Calculated properties

Calculations on orthorhombic CoY$_{2}$Ge$_{4}$ (space group Amm2) with DFT (r2SCAN) yield an imaginary part of the interband dielectric function at 3 eV of 18 and an imaginary part of the interband dielectric function at 5 eV of 11.
With DFT (r2SCAN), we obtain for monoclinic TaTiC (space group C2/m) an imaginary part of the interband dielectric function at 0.5 eV of 20, an imaginary part of the interband dielectric function at 0.75 eV of 16, an imaginary part of the interband dielectric function at 1 eV of 16, an imaginary part of the interband dielectric function at 1.25 eV of 18, an imaginary part of the interband dielectric function at 1.5 eV of 18 and an imaginary part of the interband dielectric function at 2 eV of 17.
With DFT (r2SCAN), we obtain for tetragonal Al$_{4}$AuFe$_{3}$ (space group P4/mmm) an imaginary part of the interband dielectric function at 3 eV of 11 and an imaginary part of the interband dielectric function at 5 eV of 10.
With DFT (r2SCAN), we obtain for monoclinic Ag$_{2}$Pd$_{3}$Y$_{2}$ (space group C2/m) an imaginary part of the interband dielectric function at 3 eV of 11 and an imaginary part of the interband dielectric function at 5 eV of 8.5.
Calculations on cubic IrNiB (space group F$\bar{4}$3m) with DFT (r2SCAN) yield an imaginary part of the interband dielectric function at 0.5 eV of 31, an imaginary part of the interband dielectric function at 0.75 eV of 32, an imaginary part of the interband dielectric function at 1 eV of 24, an imaginary part of the interband dielectric function at 1.25 eV of 25, an imaginary part of the interband dielectric function at 1.5 eV of 24 and an imaginary part of the interband dielectric function at 2 eV of 21.
With DFT (r2SCAN), we obtain for Ca3Zr2TaN6 (space group C2/m) an imaginary part of the interband dielectric function at 0.5 eV of 2.6, an imaginary part of the interband dielectric function at 0.75 eV of 0.86, an imaginary part of the interband dielectric function at 1 eV of 0.43, an imaginary part of the interband dielectric function at 1.25 eV of 0.21, an imaginary part of the interband dielectric function at 1.5 eV of 0.09 and an imaginary part of the interband dielectric function at 2 eV of 0.10.
Calculations on orthorhombic GaCuHf$_{2}$ (space group Amm2) with DFT (r2SCAN) yield an imaginary part of the interband dielectric function at 3 eV of 8.3 and an imaginary part of the interband dielectric function at 5 eV of 9.7.
Calculations on tetragonal HfTe (space group P4/nmm) with r2SCAN+rVV10 yield an imaginary part of the interband dielectric function at 0.5 eV of 44, an imaginary part of the interband dielectric function at 0.75 eV of 27, an imaginary part of the interband dielectric function at 1 eV of 12, an imaginary part of the interband dielectric function at 1.25 eV of 8.6, an imaginary part of the interband dielectric function at 1.5 eV of 8.1 and an imaginary part of the interband dielectric function at 2 eV of 13.
Calculations on cubic Rh$_{7}$Zr$_{4}$Si$_{6}$ (space group Im$\bar{3}$m) with DFT (r2SCAN) yield an imaginary part of the interband dielectric function at 3 eV of 18 and an imaginary part of the interband dielectric function at 5 eV of 13.
With DFT (r2SCAN), we obtain for tetragonal MgYGe (space group I4/mmm) an imaginary part of the interband dielectric function at 0.5 eV of 20, an imaginary part of the interband dielectric function at 0.75 eV of 24, an imaginary part of the interband dielectric function at 1 eV of 23, an imaginary part of the interband dielectric function at 1.25 eV of 18, an imaginary part of the interband dielectric function at 1.5 eV of 16 and an imaginary part of the interband dielectric function at 2 eV of 13.
With DFT (r2SCAN), we obtain for hexagonal ZnZr$_{5}$Sb$_{3}$ (space group P6$_{3}$/mcm) an imaginary part of the interband dielectric function at 3 eV of 13 and an imaginary part of the interband dielectric function at 5 eV of 12.
With DFT (r2SCAN), we obtain for Sc2MgRh2 (space group Immm) an imaginary part of the interband dielectric function at 3 eV of 17 and an imaginary part of the interband dielectric function at 5 eV of 8.8.
With DFT (r2SCAN), we obtain for Pd4Cu3Te (space group Fmmm) an imaginary part of the interband dielectric function at 0.5 eV of 39, an imaginary part of the interband dielectric function at 0.75 eV of 36, an imaginary part of the interband dielectric function at 1 eV of 33, an imaginary part of the interband dielectric function at 1.25 eV of 29, an imaginary part of the interband dielectric function at 1.5 eV of 26 and an imaginary part of the interband dielectric function at 2 eV of 20.
With DFT (r2SCAN), we obtain for hexagonal Zn$_{3}$NpP$_{3}$ (space group P6$_{3}$/mmc) an imaginary part of the interband dielectric function at 0.5 eV of 6.3, an imaginary part of the interband dielectric function at 0.75 eV of 13, an imaginary part of the interband dielectric function at 1 eV of 8.6, an imaginary part of the interband dielectric function at 1.25 eV of 4.5, an imaginary part of the interband dielectric function at 1.5 eV of 3.3 and an imaginary part of the interband dielectric function at 2 eV of 4.1.
Calculations on hexagonal AlPdNiLa (space group P6$_{3}$mc) with DFT (r2SCAN) yield an imaginary part of the interband dielectric function at 0.5 eV of 67, an imaginary part of the interband dielectric function at 0.75 eV of 40, an imaginary part of the interband dielectric function at 1 eV of 26, an imaginary part of the interband dielectric function at 1.25 eV of 14, an imaginary part of the interband dielectric function at 1.5 eV of 15 and an imaginary part of the interband dielectric function at 2 eV of 17.
Calculations on Mg2Rh4Si3 (space group Cmce) with DFT (r2SCAN) yield an imaginary part of the interband dielectric function at 3 eV of 11 and an imaginary part of the interband dielectric function at 5 eV of 7.0.
Calculations on tetragonal SnInHf$_{6}$ (space group P4/mmm) with DFT (r2SCAN) yield an imaginary part of the interband dielectric function at 3 eV of 14 and an imaginary part of the interband dielectric function at 5 eV of 8.6.
Calculations on MgZn2In (space group P4/mmm) with DFT (r2SCAN) yield an imaginary part of the interband dielectric function at 0.5 eV of 33, an imaginary part of the interband dielectric function at 0.75 eV of 31, an imaginary part of the interband dielectric function at 1 eV of 40, an imaginary part of the interband dielectric function at 1.25 eV of 37, an imaginary part of the interband dielectric function at 1.5 eV of 29 and an imaginary part of the interband dielectric function at 2 eV of 21.
Calculations on YCu12 (space group I4/mmm) with DFT (r2SCAN) yield an imaginary part of the interband dielectric function at 3 eV of 12 and an imaginary part of the interband dielectric function at 5 eV of 4.5.
With r2SCAN+rVV10, we obtain for tetragonal IrRuBa$_{2}$Si$_{2}$ (space group P$\bar{4}$m2) an imaginary part of the interband dielectric function at 0.5 eV of 11, an imaginary part of the interband dielectric function at 0.75 eV of 17, an imaginary part of the interband dielectric function at 1 eV of 16, an imaginary part of the interband dielectric function at 1.25 eV of 19, an imaginary part of the interband dielectric function at 1.5 eV of 15 and an imaginary part of the interband dielectric function at 2 eV of 7.9.
Calculations on tetragonal Ni$_{2}$CoV (space group I$\bar{4}$m2) with DFT (r2SCAN) yield an imaginary part of the interband dielectric function at 3 eV of 22 and an imaginary part of the interband dielectric function at 5 eV of 6.8.
Calculations on monoclinic Y$_{6}$AsN$_{2}$S$_{2}$ (space group C2/m) with DFT (r2SCAN) yield an imaginary part of the interband dielectric function at 3 eV of 5.1 and an imaginary part of the interband dielectric function at 5 eV of 6.5.
With DFT (r2SCAN), we obtain for monoclinic Cu$_{3}$AsS (space group P2$_{1}$/m) an imaginary part of the interband dielectric function at 3 eV of 3.3 and an imaginary part of the interband dielectric function at 5 eV of 10.
With DFT (r2SCAN), we obtain for orthorhombic AlGaCuTi (space group Pmmm) an imaginary part of the interband dielectric function at 0.5 eV of 24, an imaginary part of the interband dielectric function at 0.75 eV of 23, an imaginary part of the interband dielectric function at 1 eV of 22, an imaginary part of the interband dielectric function at 1.25 eV of 19, an imaginary part of the interband dielectric function at 1.5 eV of 17 and an imaginary part of the interband dielectric function at 2 eV of 17.